Calculations on MnIrNiAl (Pmmm) with PBEsol yield a density of 10.83 g/cm³, a mean distance to the nearest neighbour of 2.544 Å, a lattice constant a of 3.186 Å, a lattice constant b of 3.968 Å, a lattice constant c of 4.038 Å and a mean distance from the Ir site to its 14 nearest neighbours of 2.726 Å.